| compound | symmetry | case | method | remark | result |
|---|---|---|---|---|---|
| Ru2 W1 Zn1 | No. 225 | - | SCAN | - | average DOS within approximately ±0.2 eV of the Fermi level 0.103 states/eV per atom |
| Br4 Cd2 I4 Pb1 Sn1 | No. 2 | +1.5% biaxial strain in the (100) plane | rVV10 | - | electron effective mass m* 0.33 m_e |
| Ge1 Sb1 Te3 | No. 11 | +1.5% shear strain between [010] and [100] | r²SCAN+rVV10 | - | E(ε) − E(0) 0.471 meV atom⁻¹; stress in shear 0.237 GPa |
| Br5 Cl1 Rb2 Ti1 | No. 107 | - | DFT-HSE06 | - | calculated band gap Eg 2.73 eV |
| Mg2 Ni3 Pt3 | No. 47 | - | DFT-r2SCAN | - | K0 173 GPa |
| Ba1 Ca1 Cd8 Co4 Mg4 Sr2 | No. 139 | - | DFT-r2SCAN | - | average DOS within approximately ±0.4 eV of the Fermi level 0.523 states/eV per atom |
| C16H15 | P-1 | at 0.5 GPa | HSE06+D3(BJ) | doubtful: the cell isn't fully relaxed | volume per atom 8.3 Å³ per atom |
| Al2 Ga2 N1 P3 | No. 156 | - | DFT-r2SCAN | - | unit-cell edge length a 3.673 Å; unit-cell edge length c 12.15 Å; theoretical density 3.514 g/cm3; mean nearest-neighbour (NN) spacing 2.198 Å |
| Hf2IrAl5 | C2/m | - | DFT-HSE06 | - | elastic Debye temperature θD 357.4 K |
| Cd5 Mg1 Se6 | No. 21 | - | PET-OMAD-S (machine-learned potential) | - | volume per atom 27.8 Å³ per atom |
| La1 Pb2 Pt1 Si1 | No. 107 | - | DFT-PBEsol | - | K0 81 GPa |
| Co2 Ge1 Pt1 Si1 | No. 38 | at 6 GPa | v2-sregTM | - | magnetic moment 0.00 μB/atom |
| Ba1 Hf1 O8 Sb2 | No. 12 | - | LAK | - | calculated band gap Eg 3.24 eV |
| Ag1 Dy1 La2 | No. 139 | - | DFT-r2SCAN | - | volume per atom 31.1 Å³ per atom |
| C4H10Cl2N10Zn | No. 15 | +2.4% biaxial strain in the (001) plane | rVV10 | doubtful: two programs disagree under rVV10 | electron effective mass m* 6.92 m_e |
| Cr6 Pd1 Ru1 | No. 200 | - | MACE-MPA-0 (machine-learned potential) | - | longitudinal wave speed cL in a polycrystal 5.379 km/s; aggregate shear-wave velocity VS 2.772 km/s; elastic Debye temperature θD 399.4 K |
| Nb1 O6 V1 Zn1 | No. 8 | - | DFT-HSE06 | - | volume per atom 11.7 Å³ per atom |
| Cd4 Mg4 S7 Se1 | No. 156 | - | DFT-PBEsol | - | electron effective mass m* 0.18 m_e |
| Lu2 Na1 Nb1 O6 | No. 146 | R3 order with 12% unlike pairs | DFT-r2SCAN | - | volume per atom 13.6 Å³ per atom |
| CoNi5 | P-62m | -1% biaxial strain in the (0001) plane | EAM (force field) | - | volume per atom 10.9 Å³ per atom |
| Al2 Mg1 O6 Sn1 | No. 164 | at 3 GPa | HSE06+D3 | - | volume per atom 10.7 Å³ per atom |
| B2 Br3 I3 | No. 174 | at 1 GPa | evGW0@PBEsol | - | calculated minimum direct band gap 4.812 eV |
| Cu2 Ni5 Ti1 | No. 139 | -0.8% biaxial strain in the (001) plane | HSE12 | - | volume per atom 11.1 Å³ per atom |
| Cl5 Mn1 Mo1 | No. 15 | - | DFT-r2SCAN | - | magnetic moment 0.29 μB/atom |
| As2 Mg1 O6 | No. 113 | - | DFT-PBEsol | doubtful: two programs disagree under PBEsol | elastic stiffness constant C11 165.5 GPa; elastic stiffness constant C12 170.4 GPa |
| Mn1 Pd2 Pt1 | No. 123 | - | DFT-HSE06 | - | magnetic moment 1.29 μB/atom |
| B4 Fe3 Mn1 | No. 12 | - | PBEsol+DMFT | - | largest persistent d-electron local moment in the paramagnet 1.607 μ_B; largest instantaneous d-shell moment m_inst 2.388 μ_B |
| Mg2 Rh2 Sn1 | No. 164 | - | PET-OMAD-S (machine-learned potential) | - | volume per atom 18.2 Å³ per atom |
| C5H8F4N2O | C2/c | at 1 GPa | r²SCAN+D3(BJ) | without LO-TO splitting | top zone-centre optical mode 3131 cm^-1 |
| Y3Au2Ag3 | P-62m | - | SCAN | doubtful: it includes the strain energy of another functional's geometry | ΔEf -0.71 eV atom⁻¹ |
| Cu4NiSn | C2 | - | DFT-PBEsol | - | average DOS within approximately ±0.2 eV of the Fermi level 0.397 states/eV per atom |
| Ga1 Pb1 V4 | No. 123 | - | PET-MAD-S 1.6 (machine-learned potential) | - | ΔEf 0.05 eV atom⁻¹ |